DFT results

symmetric Σ7 (321)[-111] tilt grain boundary in RuAl (CsCl structure) decorated with Si on Ru sites, 1.0 solute atoms/nm² by DFT-PBEsol (remark: not checked against measurements) => E_seg at the most stable site vs. the same site type in bulk RuAl (negative if bound) -1.05 eV